At the DFT (r2SCAN) level, Ca2Pt4CuAs3 (space group P-4m2) shows an electrons per atom (filled shells, As 4p) of 3.8 and a band centre from the Fermi level (filled shells, As 4p) of -4.67 eV.
According to r2SCAN+SOC, GaGeI (space group Cmcm) has a r2SCAN gap with the coupling of 0.50 eV.